{"formula": "orthorhombic In3AgTi4", "sg": "No. 69", "xc": "optB88-vdW", "DOS near EF (about ±0.4 eV) [states/eV per atom]": 1.053}
{"formula": "tetragonal Ni3Pt4V", "sg": "No. 139", "case": "neutral H interstitial, supercell size: 32 atoms", "xc": "hybrid DFT (HSE06)", "DOS near EF (about ±0.4 eV) [states/eV per atom]": 0.285, "spin polarisation near the Fermi level [%]": -11.69, "highest spin magnetic moment among all atomic sites [μ_B]": 1.373}